{"compound": "initially clean buckled-dimer Si(100)-p(2×2) with 13.5 F atoms added per nm²", "system": "one impact of a neutral 25 eV Ar atom, incident along the normal, on a line that passes 1.99 Å from F 0.9 Å above the top and 1.23 Å from F 0.2 Å below the top, slab at 0 K", "method": "r2SCAN molecular dynamics", "remark": "not checked against measurements; one trajectory, not a mean", "reflected Ar kinetic energy [eV]": 2.65, "E_f/Ei of the scattered Ar [%]": 10.6, "final polar angle of the scattered Ar atom relative to the surface normal [°]": 32, "scattering angle of reflected Ar relative to the incident direction [°]": 148}
{"compound": "fluorinated m-HfO2(-111) (18.3 F/nm²)", "system": "one impact of a neutral 25 eV Ar atom, incident along the normal, on a line that passes 1.14 Å from F 1.0 Å above the top and 1.30 Å from Hf 0.5 Å below the top, slab at 0 K", "method": "r2SCAN molecular dynamics", "remark": "not checked against measurements; one trajectory, not a mean", "reflected Ar kinetic energy [eV]": 3.08, "E_f/Ei of the scattered Ar [%]": 12.3, "final polar angle of the scattered Ar atom relative to the surface normal [°]": 23, "scattering angle of reflected Ar relative to the incident direction [°]": 157}
{"compound": "graphite cut parallel to the (0001) plane", "system": "one impact of a neutral 48 eV Ar atom, incident along the normal, on a line that passes 0.08 Å from C at the top and 1.36 Å from C at the top, slab at 0 K", "method": "r2SCAN molecular dynamics", "remark": "not checked against measurements; one trajectory, not a mean", "reflected Ar kinetic energy [eV]": 8.76, "E_f/Ei of the scattered Ar [%]": 18.3, "final polar angle of the scattered Ar atom relative to the surface normal [°]": 3, "scattering angle of reflected Ar relative to the incident direction [°]": 177}